DFT (PBEsol) gives the band of the bend of OH bonded to Si (mixed with the motion of the slab's own bonds; the lower in wavenumber of 2 such; one mode per cell) at the reacting site after the step O-HfCl3* + N2H4 → O-HfCl2(NHNH2)* + HCl (earlier: HfCl4 binds at O-H and loses Cl as HCl) on α-cristobalite SiO2(101) slab bearing 4.9 single silanols (≡Si-OH) per square nanometer of surface (1.6 nm² per periodic cell) (remark: not checked against measurements; another conformer than in r2SCAN+rVV10; the product may have lower forms; less sure, as it couples to atoms that were held; rough, from few k-points) an IR intensity per cell summed over both in-plane directions of 6.0 km/mol.
DFT (PBEsol) gives the band of the rock of CH3 bonded to Si (mixed with the antisymmetric Si-C stretch of CH3 bonded to Si; the 2nd highest in wavenumber of 3 such; 2 modes per cell) at the reacting site after the step N-H* + SiMe3(NMe2) → N-SiMe3* + HNMe2 on Si(100)-(2×1):H,NH2 (one of each per dimer, NH2 at the same end of every dimer in a row) (1.2 nm² per periodic cell) (remark: not checked against measurements; the product may have lower forms; rough, from few k-points) an IR intensity per cell summed over both in-plane directions of 55 km/mol.
DFT (PBEsol) predicts that the band of the bend of NH bonded to two Si (mixed with the antisymmetric Si-N stretch of NH bonded to two Si; 5 modes per cell) at the reacting site after the step N-H* + HfCl4 → N-HfCl3* + HCl on β-phase Si3N4 (10-10) surface with areal densities of 4.5 NH2/nm² and 4.5 NH/nm² (1.3 nm² per periodic cell) (remark: not checked against measurements; the product may have lower forms) has an infrared intensity I⊥ (per cell, field perpendicular to the surface plane) of 7.7 km/mol.
r2SCAN+rVV10 predicts that the band of the rock of CH3 bonded to Al (mixed with the rock of CH3 bonded to Al and Ru; Al-C stretch of CH3 bonded to Al; the higher in wavenumber of 2 such; one mode per cell) at the reacting site after the step AlMe3 → AlMe2* + Me* on O/Ru(0001) at θ = 1/4 ML, hcp hollow sites, (2×2) (1.0 nm² per periodic cell) (remark: not checked against measurements; the product may have lower forms) has an infrared intensity I⊥ (per cell, field perpendicular to the surface plane) of 65 km/mol.